DFT results

Q: What does DFT (PBEsol) give for a neutral Ba-on-Sr antisite (next to 4 Ba and 4 Sr) in BaSr3 in Fm-3m (32-atom cell, Ba-rich)?
A: The defect formation energy is 0.00 eV.

Q: What does DFT (PBE) give for H$_\text{i}^{×}$ in C49 HfSi$_2$ in Cmcm (30-atom supercell, Hf-rich conditions) (remark: doubtful: it includes the strain energy of another functional's geometry)?
A: The defect formation energy is 1.20 eV.

Q: What does DFT (PBEsol) give for a neutral In vacancy in Y3InN4 in Cmmm (32-atom cell, from the pure elements)?
A: The defect formation energy is 5.14 eV.

Q: What does DFT (r2SCAN) give for a neutral Si-on-Ge antisite in GeSi2N4 in Cc (28-atom cell, from the pure elements) (remark: doubtful: it includes the strain energy of another functional's geometry)?
A: The defect formation energy is -2.71 eV.

Task: estimate the DFT (PBE) result for Zr$_\text{i}^{×}$ in Zr$_4$WC$_5$ in R-3m (30-atom supercell, referenced to the pure elements).
Answer: defect formation energy 6.58 eV

Task: estimate the DFT (r2SCAN) result for v$_\text{O}^{×}$ (2-fold site) in HfSnSiGeO$_8$ in I-4m2 (24-atom supercell, referenced to the pure elements) (remark: doubtful).
Answer: defect formation energy 6.02 eV

Q: What does MACE-MPA-0 (machine-learned potential) give for v$_\text{Pt}^{×}$ (site 3 of 3) in Pt$_3$NiSi$_4$ in Pm (32-atom supercell, referenced to the pure elements)?
A: The defect formation energy is 1.93 eV.

Q: What does DFT (PBEsol) give for In$_\text{i}^{×}$ in In$_3$AsSb$_2$ in Imm2 (-0.75% equibiaxial strain in (100) ∥ cubic {110}, supercell size: 30 atoms, pure elemental reservoirs) (remark: doubtful)?
A: The defect formation energy is 1.23 eV.